Calculated properties

Within rev-vdW-DF2, HfZrTiS6 [Cm, no. 8] is found to have a hole mass (harmonic mean over directions) of 0.624 m_e.